SrLa2O4 [I-42d] / r²SCAN / net spin moment 0.0 Bohr magnetons per atom